Computed values

FeIr2 (C2/m), (100) surface, 14.0 Å film / GGA-PBEsol (remark: not the ground state) / average nearest-neighbor distance 2.540 Å / film thickness (nucleus to nucleus) 12.60 Å / shortest nearest-neighbor distance 2.502 Å
PbSnTeS (Pmmm, orthorhombic) / r²SCAN / enthalpy of formation -0.37 eV atom⁻¹